First-principles data

| crystal | space group | method | result |
|---|---|---|---|
| KBiCo2O6 | P312 | r2SCAN+rVV10 | magnetic moment per atom 0.00 μB per atom |
| half-Heusler HfIrSb | - | r2SCAN, fully quasi-harmonic | direction-averaged CLTE at 300 K (full QHA with r2SCAN) 6.6 10⁻⁶/K |
| Ba3ZrTi2O9 | Cm | r²SCAN | V/N 13.5 Å3/atom |
| tetragonal LiVN2 | #122 | r²SCAN | theoretical density 3.17 g/cm^3; energy above the convex hull of competing phases 20 meV atom⁻¹; cohesion energy 4.95 eV per atom |